Computed values

Q: What does r2SCAN+rVV10 give for NaGe30MoTe32 (space group No. 160)?
A: The shear modulus is 27 GPa and the Young's modulus is 66 GPa.